Q: What does r2SCAN + spin-orbit coupling give for Na2Si3O7 (P21/c)?
A: The SOC-induced valence-band spin splitting is 0.00 meV, the valence-band spin-splitting constant is 0.00 eV Å, the spin splitting of the conduction band is 0.00 meV and the linear spin-splitting coefficient of the conduction band is 0.00 eV Å.

Q: What does r2SCAN + spin-orbit coupling give for Sr2ThH8 (Immm)?
A: The SOC-induced valence-band spin splitting is 0.00 meV, the valence-band spin-splitting constant is 0.00 eV Å, the spin splitting of the conduction band is 0.00 meV and the linear spin-splitting coefficient of the conduction band is 0.00 eV Å.

Task: estimate the r2SCAN + spin-orbit coupling result for YPO4 (Cmcm, #63).
Answer: SOC-induced valence-band spin splitting 0.00 meV, valence-band spin-splitting constant 0.00 eV Å, spin splitting of the conduction band 0.00 meV and linear spin-splitting coefficient of the conduction band 0.00 eV Å

Q: What does r2SCAN + spin-orbit coupling give for itsiite (Ba2CaSi4B2O14)?
A: The SOC-induced valence-band spin splitting is 4 meV and the spin splitting of the conduction band is 0.00 meV.

Task: estimate the r2SCAN + spin-orbit coupling result for ordered Ba0.5Sr0.5Te (P4/mmm, #123).
Answer: SOC-induced valence-band spin splitting 0.00 meV, valence-band spin-splitting constant 0.00 eV Å, spin splitting of the conduction band 0.00 meV and linear spin-splitting coefficient of the conduction band 0.00 eV Å

Task: estimate the r2SCAN + spin-orbit coupling result for KLiCeO3 (P21/m).
Answer: SOC-induced valence-band spin splitting 0.00 meV, valence-band spin-splitting constant 0.00 eV Å, spin splitting of the conduction band 0.00 meV and linear spin-splitting coefficient of the conduction band 0.00 eV Å

Q: What does r2SCAN + spin-orbit coupling give for ZnAs2O4 (P42/mbc)?
A: The SOC-induced valence-band spin splitting is 0.00 meV, the valence-band spin-splitting constant is 0.00 eV Å, the spin splitting of the conduction band is 0.00 meV and the linear spin-splitting coefficient of the conduction band is 0.00 eV Å.

Q: What does r2SCAN + spin-orbit coupling give for Nb4Ir5Sb5 (I-4, #82)?
A: The SOC-induced valence-band spin splitting is 9 meV, the valence-band spin-splitting constant is 0.18 eV Å, the spin splitting of the conduction band is 8 meV and the linear spin-splitting coefficient of the conduction band is 0.15 eV Å.